Calculations on H2 adsorbed on methylated amorphous SiO2 (a model of SiOCH), with 2.8 Si-CH3 and 1.4 OH per nm², carrying the product of O-H* + Ru(dmbd)(CO)3 → O-Ru(CO)3(dmbd·H)* (10 Pa gas pressure, 1.45 nm² cell) with transition-state theory on r²SCAN+rVV10 (remark: not checked against measurements; one patch of a glass that a learned potential made; the slab may have a lower form) yield a lg θ_eq for molecular adsorption at 250 °C, with no reactions considered of -7.6. Calculations on bis(ethylcyclopentadienyl)ruthenium adsorbed on a full inhibitor layer of ethanol (bound by EtOH → C2H5O* + ½ H2; 4.7 per nm²), less one molecule per cell, on bare Cu(111) surface (10 Pa gas pressure, 1.48 nm² cell) with transition-state theory on optB88-vdW//r²SCAN+rVV10 (remark: not checked against measurements; with estimated vibrations) yield a lg θ_eq for molecular adsorption at 250 °C, with no reactions considered of -6.2. With transition-state theory on optB88-vdW//r²SCAN+rVV10, we obtain for Mo(CO)6 adsorbed on a full inhibitor layer of 1,2,4-triazole (bound by triazole → C2H3N3*; 2.7 per nm²), less one molecule per cell, on bare W(110) surface (10 Pa gas pressure, 1.48 nm² cell) (remark: not checked against measurements; with estimated vibrations) a lg θ_eq for molecular adsorption at 250 °C, with no reactions considered of 0.0. Calculations on butylamine adsorbed on bare Ru(0001) surface (10 Pa gas pressure, 1.01 nm² cell) with transition-state theory on rev-vdW-DF2//r²SCAN+rVV10 (remark: this method missed its lab check on desorption) yield a lg θ_eq for molecular adsorption at 250 °C, with no reactions considered of 0.0.